DFT results

formula; symmetry; theory; vibrational free energy F_vib at T = 50 K [meV per atom]; vibrational free energy F_vib at T = 100 K [meV per atom]; vibrational free energy F_vib at T = 200 K [meV per atom]; vibrational free energy F_vib at T = 298 K [meV per atom]; vibrational free energy F_vib at T = 600 K [meV per atom]; vibrational free energy F_vib at T = 1000 K [meV per atom]
hexagonal CsMgCl3; P63/mmc, no. 194; r2SCAN+rVV10; 28; 23; 0.0; -34; -181; -435
petzite Ag3AuTe2; -; r2SCAN meta-GGA; 11; 0.0; -39; -89; -288; -613
La3B2N4; Immm; r2SCAN meta-GGA; 75; 73; 63; 46; -40; -209
monoclinic SrYAgSe3; P21/m, no. 11; r2SCAN+rVV10; 22; 16; -9; -45; -201; -468
tetragonal PuF5; I4/m, no. 87; r2SCAN+rVV10; 46; 42; 24; -3; -125; -344
monoclinic TlZrF5; P21/c, no. 14; r2SCAN meta-GGA; 45; 40; 23; -4; -127; -347
LaPt; Cmcm; r2SCAN meta-GGA; 14; 5; -29; -75; -259; -565
monoclinic NiMnP2O7; C2, no. 5; r2SCAN+U; 90; 89; 81; 67; -7; -158
trigonal Na14Cd2O9; P-3, no. 147; r2SCAN meta-GGA; 45; 43; 30; 8; -100; -301
monoclinic CaLa2TiO6; P21/c, no. 14; r2SCAN meta-GGA; 57; 55; 44; 25; -71; -255
Cs3CoCl5; I4/mcm; r2SCAN+U+rVV10; 20; 11; -20; -62; -235; -525
Hg3AsS4Cl; P63mc; r2SCAN+rVV10; 28; 21; -4; -41; -195; -459
tetragonal WOBr4; I4, no. 79; r2SCAN+rVV10; 34; 28; 4; -30; -177; -429
orthorhombic SrTeS3; Pna21, no. 33; r2SCAN+rVV10; 30; 25; 3; -30; -174; -423
triclinic Ba3P4O13; P-1, no. 2; r2SCAN meta-GGA; 86; 84; 73; 55; -32; -199
trigonal CoSnTeO6; P-31c, no. 163; r2SCAN+U; 72; 71; 63; 48; -32; -192
monoclinic Pt2SnO6; C2/m, no. 12; r2SCAN+rVV10; 76; 75; 67; 53; -24; -179
RbLaSe4; P4/nbm; r2SCAN+rVV10; 21; 14; -14; -53; -217; -494
pyrochlore Mn2In2O7; -; r2SCAN+U; 70; 69; 61; 46; -36; -199
monoclinic Ba2AlH7; C2/c, no. 15; r2SCAN meta-GGA; 131; 129; 121; 109; 47; -80
rhombohedral MgPdF6; R-3, no. 148; r2SCAN meta-GGA; 60; 59; 49; 31; -61; -239
L12 FeNi3; Pm-3m; r2SCAN meta-GGA; 39; 38; 25; 3; -109; -315
Ca5V3O13; P63/m; r2SCAN meta-GGA; 67; 66; 55; 37; -54; -230
monoclinic Sr3Ge2P4; P21/c, no. 14; r2SCAN+rVV10; 35; 31; 14; -14; -142; -370
rhombohedral PtSe2; R-3m, no. 166; r2SCAN+rVV10; 30; 26; 7; -23; -158; -396
D019 Mg3Sn; -; r2SCAN meta-GGA; 28; 24; 4; -28; -167; -412
trigonal GaSiAsS; P3m1, no. 156; r2SCAN+rVV10; 44; 41; 26; 2; -113; -323
Ho2Cu(SO4)2(TeO3)2; P-1; r2SCAN meta-GGA; 79; 77; 67; 50; -37; -204
tetragonal EuIr4In2Ge4; I-42m, no. 121; r2SCAN meta-GGA; 27; 22; 0.0; -33; -177; -429
tetragonal MgMnGa4Se8; P-4, no. 81; r2SCAN+rVV10; 30; 25; 5; -27; -167; -411
monoclinic YSbSe3; P21/m, no. 11; r2SCAN+rVV10; 23; 17; -8; -44; -199; -464
orthorhombic KInF4; Pnma, no. 62; r2SCAN meta-GGA; 42; 38; 22; -5; -126; -346